First-principles data

Task: estimate the r²SCAN result for InGaAl2N4 (#111) (+2% (001) biaxial strain).
Answer: relative change in the (001) interplanar spacing -2.354 %

Task: estimate the r²SCAN result for Ca4La4IrRu (#139) (-1% (001) biaxial strain).
Answer: relative change in the (001) interplanar spacing 0.734 %

Q: What does r²SCAN give for BeMgCd2Te4 (#111) (+0.8% (001) biaxial strain)?
A: The relative change in the (001) interplanar spacing is -1.015 %.

Task: estimate the PBEsol result for EuC2 (I4/mmm) (+2% biaxial strain in the (001) plane).
Answer: relative change in the (001) interplanar spacing 0.069 %

Task: estimate the HSE06 result for SnTaNbO6 (#8) (+1% (001) biaxial strain).
Answer: relative change in the (001) interplanar spacing -1.644 %

Q: What does r²SCAN give for ordered Ge0.5Si0.5C (#115) (+3% (001) biaxial strain)?
A: The relative change in the (001) interplanar spacing is -2.041 %.

Task: estimate the r²SCAN result for LuZrTi2P2 (#107) (-1.5% (001) biaxial strain).
Answer: relative change in the (001) interplanar spacing 0.842 %

Task: estimate the HSE06 result for MgTl2SiSe4 (#121) (-1% (001) biaxial strain).
Answer: relative change in the (001) interplanar spacing 0.360 %

Q: What does r²SCAN give for ordered Cd0.5Zn0.5Se (#115) (+1% (001) biaxial strain)?
A: The relative change in the (001) interplanar spacing is -1.347 %.

Task: estimate the r²SCAN result for Cs2GeF2Cl4 (#139) (+2% (001) biaxial strain).
Answer: relative change in the (001) interplanar spacing -1.535 %

Task: estimate the r²SCAN result for LiCu2BiS4 (#121) (+1.5% (001) biaxial strain).
Answer: relative change in the (001) interplanar spacing -1.922 %

Q: What does r²SCAN give for wakefieldite (YVO4) (-1.5% (001) biaxial strain)?
A: The relative change in the (001) interplanar spacing is 0.888 %.